Calculated properties

According to ωB97M-V/SMD//B3LYP-D4, Si–O bond scission in Si(OH)2F-OSiH3, a molecular model of SiO2, via acidic hydrolysis with H3O⁺ in water (4 added explicit waters, c(etchant) = 1 mol/L, associative path instead of the lowest path located) (remark: this method missed its lab check; probably too high, as the hydronium must stay beside the bond) has a free energy of activation ΔG_act (25 °C, max. rise from reactants or any prior minimum) of 72.7 kJ/mol.

According to PBEsol, CuInP2S6-type monolayer CuInP2S6 (Pup state at a biaxial strain of -4%, relaxed from a polar geometry) (remark: not checked against measurements) has a unit cell length a of 5.806 angstrom, a thickness measured from the bottom atomic plane to the top atomic plane of 3.43 angstrom, a P_2D (out of plane, positive upward) of 3.630 pC/m, an electrostatic potential difference (top vacuum minus bottom vacuum) of 0.410 V and a mean in-plane 2D stress (positive if tensile) of -4.84 N/m.